Computed values

Compound  Symmetry  Case  Theory  Remark  net μ_spin per cell [Bohr magnetons]  Largest on-site spin moment [Bohr magnetons]
GeAs₂Te₄  R-3m  Fe substituting for Ge, 14.3% Fe-doped  LDA  -  4  3.028
B3 BeS  -  Bi substituting for S, 1 of 27 replaced  TASK  -  0.993  0.346
W3MoSe3Te5  P3m1  Pt substituting for W (next to 6 Se), 1 in 9  optB88-vdW  doubtful: the moment doesn't fit the electron count, so bands are partly filled on this k-mesh  1.005  0.392
TaFeMg₂O₆  R3  neutral Ta-on-Fe antisite defect, periodic cell with 40 atoms  r²SCAN+rVV10  not the ground state  13  3.655